DFT results

At the N12 level, GaAlCr12Ge2 (space group #202) (remark: doubtful: it includes the strain energy of another functional's geometry) shows an energy of mixing from Cr6GaGe and Cr6AlGe in the Pm-3 structure of -0.769 meV/atom.